## PbLaSbO6 (P312), (11-20) surface plane, film 10.9 angstroms in thickness
SevenNet-l3i5 (machine-learned potential) results
surface energy: 0.94 J/m²